Calculated properties

With r²SCAN, we obtain for ScPtAl5 (space group P4/mmm, No. 123) a 3d orbital population per Sc atom (occupied states) of 2.2, an occupied Sc 3d band center relative to the Fermi level of -2.36 eV, a 5d orbital population per Pt atom (occupied states) of 9.0, an occupied Pt 5d band center relative to the Fermi level of -5.28 eV, a 3p orbital population per Al atom (occupied states) of 2.2 and an occupied Al 3p band center relative to the Fermi level of -4.06 eV.
Calculations on Cs2NdTmSe4 (space group P2/m, No. 10) with HSE (remark: 4f levels left out) yield a theoretical band gap of 2.53 eV.
Calculations on Heusler Pd2MnSb (space group Fm-3m, No. 225) with r²SCAN yield a lightness (L*) of 74, a redness (a*) of -5, a b* of 1 and a C* (CIELAB color) of 5.
Calculations on Sr2LaZn (space group P4mm, No. 99) with r²SCAN yield a bare intraband plasma frequency ħω_p of 1.72 eV, a lowest unscreened intraband plasma energy over electric-field directions of 1.18 eV, a lowest plasmon energy ħω_pl of 9.55 eV, a quasi-static Q_LSPR (−ε_1/ε_2) at 633 nm of 0.61, a solar absorptance of an opaque sample of 40 % and a daylight transmission at 10 nm thickness of 40 %.
With r²SCAN, we obtain for MnSbSe (space group P21/c, No. 14) a formation energy per atom of -0.41 eV atom⁻¹.
With r²SCAN, we obtain for Na6OSe2 (space group P-3m1, No. 164) an O quadrupolar coupling magnitude of 2.29 MHz, a highest O NQR frequency of 0.686 MHz, a Se-site V_zz of 0.33 ×10²¹ V/m² and a Se quadrupolar asymmetry parameter η_Q of 0.00.
With HSE, we obtain for Rb2CoPt2S4 (space group C2/m) a theoretical band gap of 2.01 eV.
With r2SCAN+U, we obtain for Mn2FeSnO6 (space group P1, No. 1) a magnetic moment per atom of 0.40 Bohr magnetons per atom.